First-principles data

Within LAK on r²SCAN geometries, an O atom (bonded to 2 In and 1 Ga; 3.74 Å from the defect) at an O vacancy (charge 0; the missing O was bonded to 2 In and 1 Ga; nearest metals Ga at 1.6 Å, In at 1.9 Å, In at 2.6 Å, In at 3.5 Å and In at 3.7 Å) in amorphous 3:1:1 indium-gallium-zinc oxide (remark: such values missed their lab check; a learned potential made the glass; it may ionize in a larger cell) is found to have a ¹⁷O quadrupolar coupling constant C_Q of 5.03 MHz.
Within HSE06 on r²SCAN geometries, an O atom (bonded to 4 Zn; 2.82 Å from the defect) at an O vacancy (charge 0; the missing O was bonded to 1 In and 3 Zn; nearest metals Zn at 1.5 Å, Zn at 1.7 Å, Zn at 1.7 Å, Zn at 2.7 Å and In at 3.0 Å) in amorphous In-Zn mixed oxide with a molar In-to-Zn ratio of 1:1 (remark: such values missed their lab check; a learned potential made the glass; it may ionize in a larger cell; includes a lasting rearrangement of the glass) is found to have a ¹⁷O quadrupolar coupling constant C_Q of -2.02 MHz.